Within r2SCAN+rVV10, monoclinic ZrTeSe in C2/m is found to have a color coordinate L* of 70, a color coordinate a* of 3, a CIELAB yellow-blue coordinate b* of 23 and a C* (CIELAB color) of 23.
Within r²SCAN, orthorhombic AgPtInO4 in Imma is found to have a silver 4d occupation number per atom of 9.8, an occupied Ag 4d band center relative to the valence band maximum of -1.91 eV, a platinum 5d occupation number per atom of 7.7, an occupied Pt 5d band center relative to the valence band maximum of -3.98 eV, an indium 5s occupation number per atom of 0.6 and an occupied In 5s band center relative to the valence band maximum of -5.46 eV.
tetragonal Ta2Co5AlB2 in P4/mbm was studied in r²SCAN, where its average Bader charge of Ta equals 1.32 e, its average Bader charge of Co equals -0.66 e, its average Bader charge of Al equals 1.88 e and its average Bader charge of B equals -0.60 e.
SrCo4Sb12 in Im-3 was studied in r²SCAN, where its Sr 4d partial density of states at the Fermi level per eV per Sr atom equals 0.17, its Co 3d partial density of states at the Fermi level per eV per Co atom equals 0.49, its Sb 5s partial density of states at the Fermi level per eV per Sb atom equals 0.062 and its Sb 5p partial density of states at the Fermi level per eV per Sb atom equals 0.20.
RbSrZnF6 in Imma was studied in r²SCAN, where its CBM effective mass equals 16.00 m_0.
Within r²SCAN, Y2Zr3Zn2 in R3m is found to have a K_0 of 76 GPa.
Within HSE06, monoclinic Cu2Ga2Te3Se in C2 is found to have a calculated minimum direct band gap of 1.34 eV, a calculated energy gap including spin-orbit interaction of 1.15 eV and a calculated min. direct gap (incl. SOC) of 1.15 eV.
Within r²SCAN, monoclinic Ga2(HPO3)3·4H2O in P21 is found to have an elastic modulus c46 of 3.9 GPa.
Within r²SCAN, tetragonal CrPt12Cu3 in P4/mmm is found to have a calculated energy gap including spin-orbit interaction of 0.00 eV.
Within r2SCAN+rVV10, monoclinic Tl3BiSc2Te6 in C2/m is found to have a m_e* at 13° from [10−1] of 0.29 m_0, a m_e* along b of 0.30 m_0 and a m_e* at 19° from [101] of 0.32 m_0.
Within r²SCAN, monoclinic Sc2Ti2C3 in C2/m is found to have an absolute value of eQV_zz/h at the titanium nucleus of 30.3 MHz and a position of the highest-frequency peak in the titanium NQR spectrum of 6.49 MHz.
orthorhombic ZnCrSnSe4 in Imma was studied in r²SCAN, where its modulus of rigidity equals 25.6 GPa, its modulus of elasticity in tension equals 67.9 GPa, its Poisson coefficient equals 0.32, its density equals 5.61 g/cm³, its inverse volume compressibility equals 64.4 GPa and its elastic anisotropy index Aᵁ equals 0.72.